crystal  system  theory  remark  quadrupole coupling C_Q of ¹⁷O [MHz]  field-gradient asymmetry η
underdense amorphous InGaZnO4 of density 5.53 g/cm³  O atom (bonded to 2 In and 1 Zn; 1.51 Å from the defect) at interstitial H (charge +1; as a hydroxyl; nearest metals Ga at 2.3 Å, Ga at 2.3 Å, Zn at 2.5 Å, In at 2.9 Å and In at 3.0 Å)  r2SCAN  such values missed their lab check; a learned potential made the glass; includes a lasting rearrangement of the glass  3.09  0.53